Simulation summary

Ba3O2P2Se6 in No. 164 by r2SCAN+rVV10 => mean electron effective mass 0.40 electron masses